compound & symmetry & case & functional & remark & result \\
\hline
H$_{3}$PO$_{4}$-mediated Si–N bond cleavage in the Si(OH)$_{3}$-NH$_{2}$ cluster model of SiN_x in water & - & associative pathway, 6 additional explicit waters, etchant concentration 1 mol/L & PBE0-D3(BJ)/SMD//B3LYP-D4 & this method missed its lab check & Gibbs energy of the reactant complex relative to the separated reactants (25 °C) -13.0 kJ/mol; Gibbs energy of the intermediate relative to the separated reactants (adduct, 25 °C) -26.4 kJ/mol; Gibbs energy of the second transition state relative to the separated reactants (Si-N breaks, 25 °C) 2.2 kJ/mol; Gibbs energy of the product complex relative to the separated reactants (25 °C) -67.3 kJ/mol \\
a-InGaZnO$_{4}$ at a low density of 5.24 g/cm³ & - & In atom (bonded to 5 O; 2.65 Å from the defect) at interstitial H (charge +1; as a hydroxyl; nearest metals Zn at 2.5 Å, In at 2.7 Å, Zn at 3.0 Å, Zn at 3.1 Å and Ga at 3.4 Å) & r2SCAN & not checked against measurements; a learned potential made the glass; includes a lasting rearrangement of the glass; without the cell's charged background, about 0.2 eV higher per unit of positive charge; with the core hole its sign may differ & initial-state In 1s binding-energy shift (relative to its element's mean in the defect-free film) -0.07 eV; initial-state In 1s binding-energy shift (relative to the same atom without the defect) 0.10 eV \\
hexagonal lanthanum oxide & P$\bar{3}$m1 & vanadium atom occupying a La lattice site, net spin moment: 1 μB for charge +3, 0 μB for charge +2 & HISS & such values missed their lab check & relaxation energy (charge +3, from the geometry of charge +2) 1.16 eV; Huang Rhys factor (charge +3, from the geometry of charge +2) 42; effective phonon energy (charge +3, along the +3/+2 configuration coordinate) 23 meV; relaxation energy (charge +2, from the geometry of charge +3) 1.25 eV; Huang Rhys factor (charge +2, from the geometry of charge +3) 41; effective phonon energy (charge +2, along the +3/+2 configuration coordinate) 26 meV \\
HfZrO$_{4}$ (HZO) & Pc & Mn atom occupying a Hf lattice site, polar orthorhombic phase, Hf and Zr in alternate (001) planes, charge -2, spin 5/2, about C1 symmetry, nucleus: O with 1 Zr at 2.04 Å, 1 Hf at 2.06 Å and 1 Mn at 2.09 Å, 2.09 Å from the atom with the most spin & r2SCAN on HSE06 geometries & in a test radical the isotropic part was over 25% off the all-electron value & isotropic ¹⁷O hyperfine coupling a -7.65 MHz; axial ¹⁷O hyperfine coupling b (A∥ = a + 2b) -0.91 MHz \\
amorphous In-Ga-Zn oxide (In:Ga:Zn = 1:3:2) & - & Ga atom (bonded to 4 O and 1 H; to 4 O without the defect; 1.83 Å from the defect) at an O vacancy with one H 2.6 Å away (charge -1; as H on metal; the missing O was bonded to 1 Ga and 3 Zn; the metals nearest to the vacant site are Ga at 1.5 Å, Zn at 1.7 Å, Zn at 1.8 Å, Zn at 3.0 Å and Ga at 3.3 Å) & LAK on r2SCAN geometries & such values missed their lab check; a learned potential made the glass; metals trap two of the electrons, and in HSE06 such forms are almost never as stable as charge +1 & quadrupole coupling C_Q of ⁷¹Ga -32.5 MHz \\
amorphous InGaZnO_x (In/Ga/Zn molar ratio 1/2/1) & - & In atom (bonded to 6 O; 3.86 Å from the defect) at an O vacancy (charge 0; the missing O was bonded to 1 In and 2 Zn; nearest metals Zn at 1.6 Å, In at 1.6 Å, Zn at 1.9 Å, Ga at 3.4 Å and Ga at 3.6 Å) & r2SCAN & such values missed their lab check, which had only other elements; a learned potential made the glass & quadrupole coupling C_Q of ¹¹⁵In -71 MHz; field-gradient asymmetry η 0.32 \\
adsorbed RuCl2(CO)3 on Ru(0001) with preadsorbed C2H5 at 3.9 per nm² & - & lateral cell area: 1.02 nm² & r2SCAN+rVV10//rev-vdW-DF2 & the same calculation in rev-vdW-DF2 missed its lab check on clean surfaces; an adsorbed state may be short-lived; it may split as it lands & change in adsorption energy from the clean surface (positive if weaker) 0.64 eV \\
OH-terminated amorphous Al$_{2}$O$_{3}$ (7.2 OH nm⁻²) & - & P atom (bonded to 3 O and C) of intact adsorbed BuPO3H2, coverage 0.45 × 10¹⁴ cm⁻² & HSE06 ΔSCF on r2SCAN+rVV10 geometries & not checked against measurements; one small patch, and a learned potential made the glass; the surface is metastable, as it has a lower form & core-level P 2p3/2 binding-energy shift (relative to P bonded to 3 O and C in gaseous BuPO3H2) -0.06 eV \\
amorphous Si$_{2}$N$_{2}$O with NH$_{2}$, OH and NH at 1.7, 3.4 and 3.4 per nm² respectively & - & recoil ejection of Si(NH2) from the surface, Si(NH$_{2}$) given 21.56 eV along the outward surface normal as one unit, bound to the surface by 2 Si-O and 1 Si-N bonds, Si 2.33 Å beneath the top atom, 1.18 nm² cell, T = 0 K, one MD run & r2SCAN molecular dynamics & a learned potential made the glass & force pulling the Si(NH2) back (at 5.59 fs) 10.32 eV/Å; force pulling the Si(NH2) back (at 11.47 fs) 12.07 eV/Å; force pulling the Si(NH2) back (at 19.14 fs) 6.12 eV/Å; force pulling the Si(NH2) back (at 29.23 fs) 3.34 eV/Å; force pulling the Si(NH2) back (at 39.73 fs) 2.19 eV/Å; force pulling the Si(NH2) back (at 51.73 fs) 1.59 eV/Å \\
Re at the bcc W Σ5 (310)[001] symmetric tilt GB & - & one segregated atom for every 0.79 nm² of boundary & r2SCAN & this method missed its lab check & segregation energy from a substitutional site in bulk W (negative if bound) (most stable site) -0.40 eV \\
hydrogenated amorphous carbon (a-C:H) with 36% H (modelled as C96H54) & - & reaction C=C + HBr → C(Br)-CH of one molecule with one C=C bond, at one 1.35 Å bond picked for a low transition state, with the attacked C bonded to 1 H and 2 C, and the double bond's other C to 1 H and 2 C at angles of 118° and 125° to the bond & r2SCAN+rVV10 & this method missed its lab check on reaction energies; the glass is a bond-switching model & reaction energy (from the free gas and the empty glass, negative if favourable) -0.24 eV \\
diamond-cubic germanium & Fd$\bar{3}$m & substitutional Y dopant, at the measured lattice, charge 0, spin 1/2, about C3v symmetry, nucleus: Ge with 4 Ge at 2.43 to 2.61 Å and 1 Y at 2.92 Å, 5.68 Å from the atom with the most spin, mean of 3 alike & HSE06 & this charge is never the stable one; probably depends on the cell's size; sensitive to the k-mesh; the isotropic part lacks core polarization & isotropic ⁷³Ge hyperfine coupling a -6.51 MHz; axial ⁷³Ge hyperfine coupling b (A∥ = a + 2b) -1.90 MHz \\
reaction Ir(C2H4)2(Cp)* → Ir(cyclo[CCHCHCHCH])(C2H4)2* + H* on Ir(211) precovered with 1.6 (Cp) per nm² & - & lateral cell area: 1.82 nm² & harmonic transition-state theory on rev-vdW-DF2 & this method missed its lab check on clean surfaces' barriers; may be too fast, as any rise to the separated fragments isn't counted & log10 of the reaction probability per collision from the gas (300 °C, if the layer doesn't block it) 0.0 \\
gaseous InH2 & - & name: indium dihydride & binary-encounter-Bethe (BEB) theory on G0W0 levels//ωB97X-D3(BJ) & not checked against measurements & electron-impact ionization rate coefficient (Maxwellian electrons, kT = 2 eV) 5.2e-16 m³/s; electron-impact ionization rate coefficient (Maxwellian electrons, kT = 3 eV) 2.8e-15 m³/s; electron-impact ionization rate coefficient (Maxwellian electrons, kT = 5 eV) 1.3e-14 m³/s; electron-impact ionization rate coefficient (Maxwellian electrons, kT = 10 eV) 5.1e-14 m³/s \\
adsorbate-free Ta (110) facet & - & surface Ta atom (bonded to 10 Ta, and to N of the adsorbate; level with the adsorbate-free surface's top heavy atom; one of 2 alike) beside adsorbed atomic N, coverage 0.81 × 10¹⁴ cm⁻² & r2SCAN ΔSCF on r2SCAN+rVV10 geometries & - & core-level Ta 4f7/2 binding energy (from the Fermi level, calibrated to one measured line) 22.30 eV; core-level Ta 4f7/2 binding-energy shift (relative to the substrate's own line) 0.74 eV; initial-state part of the Ta 4f7/2 shift (relative to the substrate's own line) 0.88 eV; final-state (screening) part of the Ta 4f7/2 shift (relative to the substrate's own line) -0.14 eV \\
the reaction CH3N(CH3)CH2CH2N(CH2)CH2* → CH3N(CH3)CH2CH2NCH2* + CH2* on Co/Si-terminated CoSi2(110) & - & - & harmonic transition-state theory on r2SCAN+rVV10//rev-vdW-DF2 & the same calculation in rev-vdW-DF2 missed its lab check on barriers & log10 of the forward rate constant in s⁻¹ (200 °C) 7.4; log10 of the forward rate constant in s⁻¹ (300 °C) 8.5; log10 of the forward rate constant in s⁻¹ (400 °C) 9.2; log10 of the backward rate constant in s⁻¹ (300 °C, per site at unit coverages) -2.2 \\
monoclinic zirconia & - & Nb atom occupying a Zr lattice site complexed with a Cl atom occupying an O lattice site, charge -1, spin 1/2, on the O site with 3 Zr at a mean 2.09 Å, about C1 symmetry, nucleus: Zr with 7 O at 2.06 to 2.30 Å, 3.4 Å from the atom with the most spin & r2SCAN on HSE06 geometries & - & net spin on the atom (in its Voronoi cell) 0.002 electrons \\
gas-phase reaction AlMeCl2(SMe2) → AlMeCl2 + Me2S & - & - & ωB97M-V//PBE0-D3(BJ) & this method missed its lab check & Gibbs energy of reaction at 500 K and 1 bar 17 kJ/mol; Gibbs energy of reaction at 700 K and 1 bar -16 kJ/mol \\
the reaction AlH3(N(CH3)3)* → AlH2(N(CH3)3)* + H* on Al-terminated Al3Ti(110) precovered with 6.4 I per nm² & - & 1.4 nm² cell & RPBE//rev-vdW-DF2 & the layer has a lower arrangement that the search missed; any barrier to entering the layer is left out & energy of the transition state relative to the gas-phase reactant 0.36 eV \\
amorphous Ga-Zn mixed oxide with a molar Ga-to-Zn ratio of 1:1 & - & Ga atom (with a share of the trapped electrons; neighbours O at 1.82, 1.87 and 1.99 Å; nearest metal Zn at 2.62 Å; 1.5 Å from the defect) at an O vacancy with one H 2.2 Å away (charge -1; as H on metal; the missing O was bonded to 1 Ga and 3 Zn; the metals nearest to the vacant site are Ga at 1.5 Å, Zn at 1.7 Å, Zn at 1.8 Å, Zn at 2.0 Å and Ga at 3.3 Å) & r2SCAN & such values missed their lab check; a learned potential made the glass; metals trap two of the electrons & quadrupole coupling C_Q of ⁷¹Ga 25.8 MHz; field-gradient asymmetry η 0.29 \\
clean GaSb (110) & - & reaction P (adatom) + Sb (top layer) → P (top layer) + Sb (adatom) (incorporation of an adatom), lateral cell area of 1.58 nm² & r2SCAN+rVV10 & - & mean length of the P atom's bonds to the host (as an adatom) 2.42 Å \\
bare Al(111) & - & ordered monolayer of the alcohol C8H18O (R-OH → RO* + ½ H2, R = octyl), 4.84 molecules per nm², 1 per cell & rev-vdW-DF2 & this kind of calculation missed its lab check; such tilts were far too large & tilt of the tails from the surface normal 33 degrees \\
AlInSeTe$_{2}$ monolayer (α-In$_{2}$Se$_{3}$ type, Te-Al-Se-In-Te bottom to top) & - & polar form = fourfold metal below, reversed form = fourfold metal above, evaluated at the polar form's lattice & r2SCAN+rVV10 & not checked against measurements & valence band maximum relative to the vacuum above (at 0.14 of the way from Γ to M) -4.969 eV; conduction band minimum relative to the vacuum above (at M) -3.406 eV \\
crystalline BP (F-43m) containing 6.25 Te_P impurities per hundred P sites (2.7×10²¹ cm⁻³) & - & neutral dopants on a regular lattice, r2SCAN cell of the dopant-free crystal, SOC off & r2SCAN & the same calculation in HSE06 missed its lab check & calculated change in the band gap (undoped host with as many electrons in jellium) -0.020 eV; optical effective mass (undoped host with as many electrons in jellium) 0.443 m_e; unscreened plasma energy (undoped host with as many electrons in jellium) 2.89 eV \\
Zn$_{2}$SnO$_{4}$ (P$_{4122}$) doped with 1.5×10^21 cm^-3 Si on Sn sites (12.5% substitution) & - & neutral dopants on a regular lattice, r2SCAN cell of the dopant-free crystal, SOC off & HSE06 on r2SCAN geometries & not checked against measurements; other states lie between the host-like edges & calculated gap between the doped cell's filled and empty bands (at the sampled k-points) 3.085 eV \\
surface reaction SiH$_{2}$I$_{2}$(a) → SiH$_{2}$I(a) + I(a) on the Si termination of tetragonal WSi$_{2}$(112) in the presence of 5.6 preadsorbed I atoms per nm² & - & lateral cell area: 1.24 nm² & RPBE//rev-vdW-DF2 & the surface itself rearranges; the layer has a lower arrangement that the search missed; the layer rearranges into a higher form than its reference, and a lower one may exist; may include a further rebuilding of the surface; the reactant is unbound in this method, so this means little & activation barrier from the adsorbed reactant 3.01 eV \\
solid Al(hmds)2(C7H13N)H (C7H13N has SMILES C1CN2CCC1CC2) & - & molecular crystal, sp. gr. P$\bar{1}$, Z(primitive) = 2, assumed isotypic with the Ga analogue & rev-vdW-DF2 & this method missed its lab check on differences between like compounds & change in zero-point energy on sublimation -0.9 kJ/mol \\
gas-phase reaction between HfI$_{4}$ and SiCl$_{3}$ yielding HfI$_{3}$ and SiCl$_{3}$I by abstraction & - & - & r2SCAN-D4//ωB97X-D3(BJ) & the same calculation in ωB97M-V missed its lab check on transition metals' reaction enthalpies; strong spin-orbit coupling is left out & reaction enthalpy at 298 K 57.2 kJ/mol \\
aqueous-phase [WF$_{3}$(OH)$_{2}$(H$_{2}$O)]− & - & triplet state, octahedral geometry & ωB97M-V/SMD//B3LYP-D4 with 12 explicit outer waters & a species may have a lower form & total intrinsic atomic orbital charge on the outer waters -0.16 e \\
amorphous InGaZnO_x (In/Ga/Zn molar ratio 3/1/1) & - & O atom (neighbours Zn at 1.96 Å (which has 4 O), Zn at 2.05 Å (4 O), In at 2.15 Å (6 O), In at 2.21 Å (6 O)), defect-free, melt-quenched sample 5, broadened by 1 eV, energy scale aligned to the experimental peak of ZnO & r2SCAN with half a core hole & not checked against measurements; a learned potential made the glass & peak cross-section of the O K-edge absorption (1st of 3 peaks) 0.96 Mb; peak cross-section of the O K-edge absorption (2nd of 3 peaks) 1.03 Mb; peak cross-section of the O K-edge absorption (3rd of 3 peaks) 1.01 Mb \\
clean Si(111)-2×2 with adatoms & - & reaction Si2Cl6(g) → SiCl3* + SiCl3* (dissociative adsorption; SiCl3 goes to the Si rest atom and SiCl3 to the Si adatom) at an adatom and the nearest rest atom (bare Si and bare Si), 1.54 nm² cell & RPBE//r2SCAN+rVV10 & not checked against measurements & reaction energy (from the separated reactants to the product) -1.30 eV \\
amorphous InGaZnO_x (In/Ga/Zn molar ratio 1/4/1) & - & O atom (bonded to 2 Ga; to 3 Ga without the defect; 2.44 Å from the defect) at an O vacancy holding one H (charge -1; as H on metal; the missing O was bonded to 3 Ga and 1 Zn; nearest metals Ga at 1.5 Å, Ga at 1.8 Å, Zn at 2.2 Å, Ga at 2.4 Å and Zn at 3.4 Å) & LAK on r2SCAN geometries & such values missed their lab check; a learned potential made the glass; it may ionize in a larger cell; metals trap two of the electrons, and in HSE06 such forms are almost never as stable as charge +1 & quadrupole coupling C_Q of ¹⁷O -6.28 MHz \\